DFT results

compound  system  theory  remark  result
AlN(10-10), with one NH2 on each top Al and one H on each top N  C atom (in CH3AlCl; bonded to 3 H and Al) of the adsorbed product of the step N-H* + AlMe2Cl → N-AlMeCl* + CH4, coverage 1.08 per nm²  PBEsol ΔSCF on r2SCAN+rVV10 geometries  its lab check passed, but had no case like this; the product may have lower forms  C 1s core ionization energy (relative to the vacuum level of the surface with no adsorbate, calibrated using one experimental peak) 287.90 eV
dehydrated amorphous SiO<sub>2</sub> surface exposing strained silicon atoms and bearing 1.4 free OH groups per square nanometer  C atom (in C2H6N; bonded to 3 H and N; one of 2 alike) of reacted Mo(NMe2)4 (split into C6H18MoN3 (on O) and C2H6N (on Si)), areal coverage of 0.69 per square nanometer  r2SCAN ΔSCF on r2SCAN+rVV10 geometries  its lab check passed, but had no case like this; one small patch, and a learned potential made the glass; the surface is metastable, as it has a lower form; other products may be lower  C 1s core ionization energy (relative to the vacuum level of the surface with no adsorbate, calibrated using one experimental peak) 290.96 eV
Ru(0001), with a quarter layer of O in hcp hollows (2×2)  C atom (in C9H15Pt; bonded to H, 2 C and Pt; one of 4 alike) of the adsorbed product of the step Pt(MeCp)Me3 → C9H15Pt* + H* (Pt(MeCp)Me3 dissociates at a C-H bond of the ring's methyl), coverage 0.99 per nm²  r2SCAN ΔSCF on r2SCAN+rVV10 geometries  its lab check passed, but had no case like this; the product may have lower forms  C 1s core-level binding energy (CLBE, Fermi-level reference, aligned to one measured peak) 284.56 eV
bare α-Al2O3(0001)  C atom (bonded to 3 H and Ga; C-Ga 1.98 Å) of intact adsorbed GaMe3, coverage 0.73 per nm²  PBEsol ΔSCF on r2SCAN+rVV10 geometries  its lab check passed, but had no case like this; at best metastable, as a reacted form is lower  C 1s core ionization energy (relative to the vacuum level of the surface with no adsorbate, calibrated using one experimental peak) 289.19 eV
gaseous triphenylbismuth (BiPh3)  C atom (bonded to H and 2 C; the 2nd highest in binding energy of 3 such; one of 6 alike), free gas-phase molecule  HSE06 ΔSCF on r2SCAN+rVV10 geometries  its lab check passed, but lacked some of these elements  C 1s BE (vs. E<sub>vac</sub>, one-point calibration to experiment) 289.93 eV; XPS chemical shift of C 1s vs. C bonded to 4 H in CH<sub>4</sub>(g) -0.91 eV
bare (001) surface of monoclinic HfO<sub>2</sub>  C atom (in C2H3O; bonded to 3 H and C) of reacted acetic acid (split into C2H3O (on Hf and O) and OH (on Hf)), areal coverage of 0.95 per square nanometer  HSE06 ΔSCF on r2SCAN+rVV10 geometries  its lab check passed, but had no case like this; the surface is metastable, as it has a lower form; other products may be lower  C 1s core ionization energy (relative to the vacuum level of the surface with no adsorbate, calibrated using one experimental peak) 291.18 eV
clean W(110)  C atom (in C4F3; bonded to 2 C, and to 3 W of the surface) of reacted hexafluorobutadiene (split into 3 × F (on W) and C4F3 (on W)), areal coverage of 0.88 per square nanometer  RPBE ΔSCF on r2SCAN+rVV10 geometries  its lab check passed, but had no case like this; other products may be lower  C 1s core-level binding energy (CLBE, Fermi-level reference, aligned to one measured peak) 284.18 eV
bare RuAl (110) substrate  C atom (bonded to 3 H and C; one of 3 alike) of intact adsorbed (2,4-dimethylpentadienyl)(ethylcyclopentadienyl)ruthenium, areal coverage of 1.00 per square nanometer  RPBE ΔSCF on r2SCAN+rVV10 geometries  its lab check passed, but had no case like this; partly dissociated, with a bond stretched by over 18%  C 1s core-level binding energy (CLBE, Fermi-level reference, aligned to one measured peak) 284.95 eV
clean Mo(110)  C atom (in C5MoO5; bonded to O and Mo; one of 2 alike) of the adsorbed product of the step Mo(CO)6 → Mo(CO)5* + CO*, areal coverage of 0.89 per square nanometer  RPBE ΔSCF on r2SCAN+rVV10 geometries  its lab check passed, but had no case like this; the product may have lower forms  C 1s core-level binding energy (CLBE, Fermi-level reference, aligned to one measured peak) 285.60 eV
non-crystalline InGaZnO<sub>4</sub> carrying 6.9 OH per nm² of surface  C atom (bonded to 3 H and Al; C-Al 2.00 Å; one of 2 alike) of intact adsorbed AlMe3, areal coverage of 0.86 per square nanometer  HSE06 ΔSCF on r2SCAN+rVV10 geometries  its lab check passed, but had no case like this; one small patch, and a learned potential made the glass; the surface is metastable, as it has a lower form; at best metastable, as a reacted form is lower  C 1s core ionization energy (relative to the vacuum level of the surface with no adsorbate, calibrated using one experimental peak) 287.92 eV
clean Rh(111)  C atom (bonded to 3 F and C; C-F 1.34 to 1.35 Å, C-C 1.51 Å) of intact adsorbed hexafluoroacetylacetone (enol), areal coverage of 1.01 per square nanometer  PBEsol ΔSCF on r2SCAN+rVV10 geometries  its lab check passed, but had no case like this  C 1s core-level binding energy (CLBE, Fermi-level reference, aligned to one measured peak) 291.32 eV
gaseous (cyclopentadienyl)trimethoxotitanium (TiCp(OMe)3)  C atom (bonded to H, 2 C and Ti; one of 5 alike), free gas-phase molecule  r2SCAN ΔSCF on r2SCAN+rVV10 geometries  -  C 1s BE (vs. E<sub>vac</sub>, one-point calibration to experiment) 290.24 eV; XPS chemical shift of C 1s vs. C bonded to 4 H in CH<sub>4</sub>(g) -0.60 eV; initial-state contribution to the C 1s core-level shift relative to C bonded to 4 H in gas-phase CH<sub>4</sub> 0.99 eV; final-state relaxation contribution to the C 1s chemical shift from carbon bonded to 4 hydrogen atoms in the free CH<sub>4</sub> molecule -1.59 eV